Simulation summary

r2SCAN meta-GGA predicts that the Te_P defect (site 5 of 8) in ordered In0.625Ga0.375P (Cm) (1 in 24) has a calculated widest band gap in the vicinity of the Fermi level of 0.759 eV and a calculated HOMO-LUMO gap of 0.000 eV.
r2SCAN meta-GGA gives Ga2AlNP2 (Cm) a calculated widest band gap in the vicinity of the Fermi level of 0.292 eV and a calculated HOMO-LUMO gap of 0.292 eV.